Al3 Rh1 (No. 194)
functional: DFT (PBEsol)
C33: 312.9 GPa
C44: 52.83 GPa
νH: 0.328
longitudinal sound velocity vl (polycrystalline): 6.591 km s⁻¹
transverse sound velocity vt of the polycrystalline aggregate: 3.337 km s⁻¹
Debye temperature ΘD from the average sound velocity: 450.4 K

Cu2 Mg1 Se4 Si1 (No. 121)
functional: DFT (PBEsol)
C33: 82.86 GPa
C44: 33.20 GPa
νH: 0.341
longitudinal sound velocity vl (polycrystalline): 4.586 km s⁻¹
transverse sound velocity vt of the polycrystalline aggregate: 2.253 km s⁻¹
Debye temperature ΘD from the average sound velocity: 270.6 K

Ta5 V2 (No. 166)
functional: DFT (PBEsol)
C33: 276.7 GPa
C44: 62.23 GPa
νH: 0.363
longitudinal sound velocity vl (polycrystalline): 4.419 km s⁻¹
transverse sound velocity vt of the polycrystalline aggregate: 2.051 km s⁻¹
Debye temperature ΘD from the average sound velocity: 270.9 K

Zr4InC2Se (P-6m2)
functional: DFT (PBEsol)
C33: 261.3 GPa
C44: 102.3 GPa
νH: 0.214
longitudinal sound velocity vl (polycrystalline): 6.248 km s⁻¹
transverse sound velocity vt of the polycrystalline aggregate: 3.769 km s⁻¹
Debye temperature ΘD from the average sound velocity: 482.9 K

Ag3 Ba1 Ge1 (No. 107)
functional: HISS
C33: 81.69 GPa
C44: 17.25 GPa
νH: 0.331
longitudinal sound velocity vl (polycrystalline): 3.326 km s⁻¹
transverse sound velocity vt of the polycrystalline aggregate: 1.671 km s⁻¹
Debye temperature ΘD from the average sound velocity: 192.5 K

TiHf2B6 (P6/mmm)
functional: DFT (PBEsol)
C33: 469.3 GPa
C44: 272.6 GPa
νH: 0.132
longitudinal sound velocity vl (polycrystalline): 8.082 km s⁻¹
transverse sound velocity vt of the polycrystalline aggregate: 5.262 km s⁻¹
Debye temperature ΘD from the average sound velocity: 816.1 K

ordered Hf₀.₇₅Zr₀.₂₅N (No. 123)
functional: DFT (PBEsol)
C33: 608.4 GPa
C44: 122.5 GPa
νH: 0.253
longitudinal sound velocity vl (polycrystalline): 6.384 km s⁻¹
transverse sound velocity vt of the polycrystalline aggregate: 3.670 km s⁻¹
Debye temperature ΘD from the average sound velocity: 537.5 K

Mg2TaPt3 (P4/mmm)
functional: DFT (PBEsol)
C33: 214.1 GPa
C44: 103.9 GPa
free-carrier plasma energy averaged over all directions: 6.000 eV
Drude ħω_p (ab-plane component): 5.808 eV
Drude plasma energy ħω_p along the c axis: 6.365 eV
(ρλ)_avg over directions: 10.88 10⁻¹⁶ Ω m²

BaRhGeSi2 (I4mm)
functional: HSE06 hybrid DFT
C33: 138.0 GPa
C44: 50.64 GPa
νH: 0.318
longitudinal sound velocity vl (polycrystalline): 4.831 km s⁻¹
transverse sound velocity vt of the polycrystalline aggregate: 2.496 km s⁻¹
Debye temperature ΘD from the average sound velocity: 308.0 K

Br4 Cu2 Zn1 (No. 121)
functional: GFN1-xTB (tight binding)
C33: 29.97 GPa
C44: 10.91 GPa
νH: 0.313
longitudinal sound velocity vl (polycrystalline): 2.557 km s⁻¹
transverse sound velocity vt of the polycrystalline aggregate: 1.335 km s⁻¹
Debye temperature ΘD from the average sound velocity: 147.7 K

CdSnAsSb (R3m)
functional: HSE06 hybrid DFT
C33: 72.84 GPa
C44: 14.89 GPa
νH: 0.296
longitudinal sound velocity vl (polycrystalline): 3.568 km s⁻¹
transverse sound velocity vt of the polycrystalline aggregate: 1.921 km s⁻¹
Debye temperature ΘD from the average sound velocity: 201.8 K

Hf1 O6 Sc2 Sr1 (No. 148)
functional: DFT (PBEsol)
C33: 133.1 GPa
C44: 31.37 GPa
νH: 0.268
longitudinal sound velocity vl (polycrystalline): 5.966 km s⁻¹
transverse sound velocity vt of the polycrystalline aggregate: 3.361 km s⁻¹
Debye temperature ΘD from the average sound velocity: 452.8 K

Zr2SnS2Se4 (P3m1)
functional: rVV10
C33: 40.28 GPa
C44: 9.60 GPa
νH: 0.257

Ba1 Cd1 In1 Pt2 (No. 22)
functional: DFT (PBEsol)
remark: doubtful: it relaxed to a cell whose proportions differ from the given one's by over 8%
C33: 137.9 GPa
C44: 25.24 GPa
νH: 0.377
longitudinal sound velocity vl (polycrystalline): 3.283 km s⁻¹
transverse sound velocity vt of the polycrystalline aggregate: 1.457 km s⁻¹
Debye temperature ΘD from the average sound velocity: 171.5 K

Nb2Fe (P-3m1)
functional: DFT (PBEsol)
C33: 293.7 GPa
C44: 94.04 GPa
νH: 0.342
longitudinal sound velocity vl (polycrystalline): 5.934 km s⁻¹
transverse sound velocity vt of the polycrystalline aggregate: 2.905 km s⁻¹
Debye temperature ΘD from the average sound velocity: 394.6 K

N1 Pd1 Sc1 Ti2 (No. 140)
functional: DFT (PBEsol)
C33: 262.6 GPa
C44: 74.57 GPa
νH: 0.293
longitudinal sound velocity vl (polycrystalline): 6.830 km s⁻¹
transverse sound velocity vt of the polycrystalline aggregate: 3.696 km s⁻¹
Debye temperature ΘD from the average sound velocity: 507.5 K